r²SCAN+rVV10 run on Ru(0001) on Ga2O3(11−20) (corundum structure) finished: interface spacing = 2.04 Å
r²SCAN+rVV10 run on Al(111)/SrF2(111) (fluorite type) finished: interface spacing = 2.45 Å
r²SCAN+rVV10 run on V(110)/ZrO2(−111) (baddeleyite structure) finished: interface spacing = 1.28 Å
r²SCAN+rVV10 run on Pd(111)/MgTiO3(0001) (ilmenite type) finished: interface spacing = 2.16 Å
r²SCAN+rVV10 run on Au(001)/BaF2(111) (fluorite type) finished: interface spacing = 2.59 Å
r²SCAN+rVV10 run on Ru(0001)/YTaO4(010) (M′-fergusonite type) finished: interface spacing = 2.09 Å
r²SCAN+rVV10 run on Ti(0001) on SrHfO3(001) (orthorhombic perovskite structure) finished: interface spacing = 1.16 Å
r²SCAN+rVV10 run on Sr(111)/LaScO3(001) (orthorhombic perovskite type) finished: interface spacing = 1.89 Å
r²SCAN+rVV10 run on Sb(0001) on Ti-ended PbTiO3(100) (tetragonal perovskite structure) finished: interface spacing = 2.89 Å
r²SCAN+rVV10 run on Au(111)/HfO2(101) (tetragonal zirconia structure) finished: interface spacing = 2.35 Å
r²SCAN+rVV10 run on Ag(111)/LiCl(001) (rock salt type) finished: interface spacing = 3.18 Å
r²SCAN+rVV10 run on Bi(0001) on Li2SiO3(100) (lithium metasilicate structure) finished: interface spacing = 3.10 Å
r²SCAN+rVV10 run on TiN(001)/LaScO3(100) (orthorhombic perovskite type) finished: interface spacing = 2.00 Å
r²SCAN+rVV10 run on Pb(111)/AlF3(01−12) (rhombohedral trifluoride type) finished: interface spacing = 2.82 Å
r²SCAN+rVV10 run on Cu(001)/HfGeO4(001) (scheelite type) finished: interface spacing = 1.50 Å
r²SCAN+rVV10 run on CuAu(101)/SrF2(111) (fluorite type) finished: interface spacing = 2.42 Å
r²SCAN+rVV10 run on Ag(111)/KBr(110) (rock salt type) finished: interface spacing = 2.90 Å
r²SCAN+rVV10 run on Bi(0001)/HfC(110) (rock salt type) finished: interface spacing = 1.89 Å
r²SCAN+rVV10 run on Ir(111)/SiO2(101) (α-cristobalite structure) finished: interface spacing = 2.41 Å
r²SCAN+rVV10 run on Al(001)/Al2O3(100) (β-gallia structure) finished: interface spacing = 3.53 Å
r²SCAN+rVV10 run on Mg(0001)/YOF(0001) (rhombohedral oxyfluoride type) finished: interface spacing = 2.17 Å
r²SCAN+rVV10 run on In(101)/Ga2O3(100) (β-gallia structure) finished: interface spacing = 2.94 Å
r²SCAN+rVV10 run on Pt(001)/BaO-ended BaZrO3(001) (cubic perovskite type) finished: interface spacing = 2.45 Å
r²SCAN+rVV10 run on Bi(0001) on MgCO3(10−14) (calcite structure) finished: interface spacing = 2.80 Å